DFT results

crystal	space group	case	functional	remark	result
Si-substituted Pca2₁ Hf0.25Zr0.75O2, 6.25% of cation sites	-	stress-free, one quasi-random Zr23Hf7Si2O64 cell, single domain, axis 1 the long one and 3 along the polarization as counted from fluorite	r2SCAN+rVV10	not checked against measurements; a more distorted form of the stress-free polar phase is lower	elastic stiffness coefficient c44 (Voigt notation) 79 GPa; elastic stiffness coefficient c55 (Voigt notation) 46 GPa; elastic stiffness coefficient c66 (Voigt notation) 95 GPa
cubic BN	-	boron self-interstitial (B_i), net spin 0 μB at charge +1 and 1 μB at charge 0, in a metastable form at charge +1	HISS	such values missed their lab check	Franck–Condon energy E_FC in final charge state +1, from the ground-state geometry of initial charge state 0 1.33 eV; Franck–Condon energy E_FC in final charge state 0, from the ground-state geometry of initial charge state +1 2.56 eV
zircon-type HfSiO4	-	vacancy–aluminum defect pair (VO–AlSi), charge 0, spin 1/2, about Cs symmetry, nucleus: Si with 4 O at 1.63 to 1.65 Å, 5.46 Å from the atom with the most spin	HSE06	the isotropic part lacks core polarization	²⁹Si isotropic hyperfine coupling constant -17.6 MHz; anisotropic ²⁹Si hyperfine constant b (A∥ = a + 2b) -0.70 MHz
AlAs	F-43m, #216	under a constant hydrostatic pressure of 8 GPa, in shear on (111) along [11-2], other stresses relaxed, stress and strain counted from the hydrostatic state	RPBE	not checked against measurements	theoretical shear strength at the first true-stress peak 4.04 GPa; engineering shear strain at peak shear stress 28 %